First-principles data

We ran r2SCAN+rVV10 on a surface O atom (bonded to 3 Zr, and to Mg of the adsorbate; 0.6 Å below the adsorbate-free surface's top heavy atom; one of 2 alike) beside intact adsorbed MgCp2 on pristine (-111) facet of m-ZrO2 (0.75 nm⁻² coverage) (remark: partly dissociated, with a bond stretched by over 18%) and found that its shortest bond length O-Zr is 2.15 Å, its longest bond length O-Zr is 2.38 Å and its bond length O-Mg (to the adsorbate) is 2.12 Å.